Simulation summary

With G₀W₀@r2SCAN, we obtain for amorphous InGaZnO4 of low density (5.53 g/cm³) (remark: a learned potential made the glass; larger cells give narrower gaps) a theoretical bandgap with tail states included of 3.06 eV. With rev-vdW-DF2//r2SCAN+rVV10, we obtain for butanal adsorbed on a-Si3N4 with an areal density of 4.3 per nm² for NH2 and 4.3 per nm² for NH (slab cell with a surface area of 1.16 nm²) (remark: not checked against measurements; one patch of a glass that a learned potential made; the slab has a lower form) an adsorption energy for molecular (undissociated) adsorption, negative if favorable of -0.63 eV. With rev-vdW-DF2, we obtain for CH3C(C)CHC(C)C adsorbed on Ru(0001) a minimum adsorbate–surface C–Ru distance of 1.97 Å and a longest C–C bond in the adsorbed species of 1.51 Å. Calculations on gaseous TaH5⁺ (doublet, rearranged, cation of: tantalum pentahydride) with ωB97X-D3(BJ) yield an energy of zero-point vibrations of 0.960 eV, a smallest harmonic wavenumber of 407 cm⁻¹ and a highest vibrational frequency in the harmonic approximation of 3528 cm⁻¹. Calculations on AlF3(a) → AlF2(a) + F(a) on the Rh(111) facet with RPBE//rev-vdW-DF2 yield an activation energy (Ea) relative to the adsorbed reactant state of 1.18 eV and an ETS relative to the gas-phase reactant of 0.62 eV. Calculations on In-site-doped InGaZnO4 (R3m, W/(W + In) = 6.25 at.%, N_W = 7.7×10²⁰ cm⁻³) (crystal with Ga and Zn in separate layers, periodic array of neutral dopants, at the undoped r2SCAN lattice, site symmetry 3m, no spin-orbit coupling) with LAK on r2SCAN geometries (remark: not checked against measurements; its carriers are neither clearly free nor bound) yield a root-mean-square matrix element for electron scattering by dopants, multiplied by the cell volume, at wavevector transfer 0.60 Å⁻¹ and 1.09 eV from the band edge of 51 eV Å³. With DD-RSH-CAM, we obtain for interstitial As in 1T-HfS2 in P-3m1 (remark: a lower state may be missing; the guest may have taken a host atom's site; a further charge may be stable; this method missed its lab check) a highest stable charge state of 3 e. Calculations on the reaction MoOF4 → MoOF3* + F* at a full inhibitor layer of aniline (bound by aniline → C6H6N* + ½ H2; 4.5 per nm²), less one molecule per cell, on bare TiN(100) slab (lateral cell area 1.78 nm², under 10 Pa of gas) with transition-state theory on rev-vdW-DF2//r2SCAN+rVV10 (remark: not checked against measurements; from a constrained structure, not a true saddle; with estimated vibrations) yield a decadic logarithm of the reverse reaction rate constant, k in s⁻¹, at 400 °C of 4.4 and a log10 of the reactive sticking coefficient at 400 °C of 0.0. With r2SCAN+rVV10, we obtain for rutile TiO2 with 1 Hf for Ti in 8 formula units ((110) film clamped to the lattice of SnO2, space group Cm, the ideal rutile cell's axes a ≤ b) (remark: not checked against measurements; functionals give different space groups; for one orientation of the dopants; undoped rutile TiO2 comes out much too soft; includes local shifts around the defects) an average polar shift of Ti in the a direction of 0.022 Å, an average b-axis polar displacement of titanium atoms of 0.022 Å and a mean Ti polar displacement ⟨uc⟩ of 0.128 Å. With r2SCAN, we obtain for O(S)–V(S) in 2H-molybdenum disulphide (2H phase, experimental lattice constants, charge state 0, C_3v symmetry) a mean separation of the defect's oxygen atom from 3 neighbouring molybdenum atoms of 2.041 Å and a net spin magnetic moment of 0 Bohr magnetons. With transition-state theory on ωB97M-V//r2SCAN+rVV10, we obtain for the reaction C4H10O3P* + H* → BuPO3H2 at a full inhibitor layer of butylphosphonic acid (bound by BuPO3H2 + OH* → PC4H10O3* + H2O; 3.3 per nm²) on a-HfO2 with a surface OH coverage of 6.7 per nm² (slab cell with a surface area of 1.19 nm²) (remark: r2SCAN+rVV10 missed its lab check on layers' densities and losses; an unconfirmed saddle; one patch of a glass that a learned potential made; other bonds change too; with estimated vibrations) an Arrhenius parameter Ea for the forward rate constant at 250 °C of 0.82 eV and a log10(kf/s⁻¹) at 250 °C of 5.9. With ωB97X-V, we obtain for an intermediate in the gas-phase formation of MoHI3 and BH2I from MoI4 and BH3 via ligand exchange (spin multiplicity 3, containing both old and new bonds) a B-I internuclear distance for the bond formed in going from reactants to products of 2.23 Å and a MBO of the B–I bond that forms in the reaction of 0.90.